Simulation summary

aqueous cleavage of the Hf-O bond of Hf(OH)3-OAl(OH)2(H2O) (a cluster model of doped or mixed HfO2) by acid hydrolysis with H3O⁺, reactants plus 3 explicit H2O, etchant conc. 1 M, hydrolysis route | ωB97M-V/C-PCM//B3LYP-D4 (remark: this method missed its lab check; includes the metal's uptake of water; the metal may hold too few waters; forms with a further bridge, which can be much lower, were left out) | ΔG(separated reactants → reactant complex) at 25 °C -122.0 kJ mol⁻¹ | transition-state Gibbs energy with respect to the separated reactants (Hf–O scission, 25 °C) -68.7 kJ mol⁻¹ | Gibbs free energy of the product complex relative to the separated reactants at 25 °C -103.0 kJ mol⁻¹